- pristine TiN(100), reaction [C6H6N]* + Mo(CO)6 → [C6H6N]Mo(CO)5* + CO at a full inhibitor layer of aniline (bound by aniline → C6H6N* + ½ H2; 4.5 per nm²), less one molecule per cell,, 1.78 nm² cell, gas at 10 Pa: transition-state theory on r2SCAN+rVV10 (remark: not checked against measurements; its electronic state is in doubt; with estimated vibrations) Arrhenius activation energy Ea with the adsorbed state as initial state, T = 250 °C 1.41 eV, log10 of the frequency factor for reaction of the adsorbed molecule in s⁻¹ at 250 °C 9.8, log10 of the rate constant from the adsorbed state in s⁻¹ at 250 °C -3.8
- F-terminated amorphous HfO2 (6.7 F nm⁻²), tricarbonyl(trimethylenemethane)ruthenium adsorbed, 1.19 nm² cell: transition-state theory on HSE06-D3(BJ)//r2SCAN+rVV10 (remark: not checked against measurements; one patch of a glass that a learned potential made; the slab has a lower form) Arrhenius activation energy Ea,des for desorption of the intact molecule, T = 250 °C 1.03 eV, log10 of the first-order rate constant for molecular desorption in s⁻¹ at 150 °C 5.4, log10 of the first-order rate constant for molecular desorption in s⁻¹ at 250 °C 7.8, log10 of the first-order rate constant for molecular desorption in s⁻¹ at 350 °C 9.3, log10 of the first-order rate constant for molecular desorption in s⁻¹ at 450 °C 10.5
- OH-terminated amorphous SiO2 (4.1 OH nm⁻²), reaction O-H* + GaMe3 → O-GaMe2* + CH4 (GaMe3 = trimethylgallium) at a full inhibitor layer of (dimethylamino)trimethylsilane (bound by SiMe3(NMe2) + H* → SiC3H9* + C2H7N; 2.8 per nm²), less one molecule per cell,, 1.45 nm² cell: rev-vdW-DF2//r2SCAN+rVV10 (remark: not checked against measurements; one patch of a glass that a learned potential made; the slab has a lower form) transition-state level, with the zero of energy at the separated reactants 0.40 eV, activation barrier relative to the adsorbed state 0.88 eV, shift of the transition-state energy by the inhibitor, inhibited less uninhibited surface, each at its best site 0.72 eV, energy of the adsorbed products relative to the separated reactants -1.50 eV, overall energy change of reaction from isolated reactants to isolated products -1.31 eV
- bare W(110), tris(acetylacetonato)ruthenium adsorbed, 1.48 nm² cell, gas at 10 Pa: transition-state theory on r2SCAN+rVV10 (remark: crowded by its periodic images; the adsorbed molecule has a nearly broken bond) log10 θ_mol,eq (fractional, non-reactive) at 250 °C 0.0
- bare Cu(111), reaction HfCp2Me2 → HfC11H13* + CH3* (HfCp2Me2 = bis(cyclopentadienyl)dimethylhafnium) at a full inhibitor layer of 3-hexyne (bound by hexyne → C6H9* + ½ H2; 2.7 per nm²), 1.48 nm² cell: r2SCAN+rVV10 (remark: a surface atom is drawn up, over an unknown barrier; an unconfirmed saddle) Bader partial charge on the reacting Hf atom in the transition-state structure 1.98 e, Bader partial charge on the reacting C atom in the transition-state structure -0.31 e
- Mo(110)-(2×1)-O (0.5 ML, threefold hollow sites), reaction [C4H9S]* + Hf(NMe2)4 → NMe2* + [C4H9S]Hf(NMe2)3 (Hf(NMe2)4 = tetrakis(dimethylamido)hafnium) at a full inhibitor layer of butanethiol (bound by BuSH → C4H9S* + ½ H2; 5.0 per nm²), less one molecule per cell,, 1.82 nm² cell, gas at 10 Pa: transition-state theory on r2SCAN+rVV10 (remark: not checked against measurements; a higher saddle may lie on the way; an inhibitor lifts off the surface, over an unknown barrier; from a constrained structure, not a true saddle; the reference layer relaxed to a lower form; the separated products may be too high; with estimated vibrations) log10 of the net turnover frequency in s⁻¹ at 150 °C, neglecting competing reactions -38.1, log10 of the net turnover frequency in s⁻¹ at 250 °C, neglecting competing reactions -32.3, log10 of the net turnover frequency in s⁻¹ at 350 °C, neglecting competing reactions -28.3
- clean (0001) surface of ruthenium, reaction [C2H5S2]* + Ru(tmm)(CO)3 → [C2H5S2]Ru(tmm)(CO)2* + CO (Ru(tmm)(CO)3 = tricarbonyl(trimethylenemethane)ruthenium) at a full inhibitor layer of 1,2-ethanedithiol (bound by ethanedithiol → C2H5S2* + ½ H2; 3.2 per nm²), 1.57 nm² cell, gas at 10 Pa: transition-state theory on optB88-vdW//r2SCAN+rVV10 (remark: not checked against measurements; from a constrained structure, not a true saddle; the top may be a constrained point on the way into the layer; with estimated vibrations) log10 of the rate constant from the adsorbed state in s⁻¹ at 250 °C 1.8
- bare Co(0001), dicobalt hexacarbonyl tert-butylacetylene adsorbed, 1.47 nm² cell: transition-state theory on optB88-vdW//r2SCAN+rVV10 (remark: not checked against measurements) Arrhenius activation energy Ea,des for desorption of the intact molecule, T = 250 °C 4.11 eV, log10 of the first-order rate constant for molecular desorption in s⁻¹ at 150 °C -27.6, log10 of the first-order rate constant for molecular desorption in s⁻¹ at 250 °C -18.2, log10 of the first-order rate constant for molecular desorption in s⁻¹ at 350 °C -11.9, log10 of the first-order rate constant for molecular desorption in s⁻¹ at 450 °C -7.3
- model native oxide of Mo: a-MoO3, 4.1 OH nm⁻², tetrakis(dimethylamido)hafnium adsorbed on a full inhibitor layer of 3-hexyne (bound by hexyne + H* → C6H11*; 2.7 per nm²), less one molecule per cell,, 1.46 nm² cell, gas at 10 Pa: transition-state theory on optB88-vdW//r2SCAN+rVV10 (remark: not checked against measurements; one patch of a glass that a learned potential made; with estimated vibrations) log10 θ_mol,eq (fractional, non-reactive) at 250 °C -2.5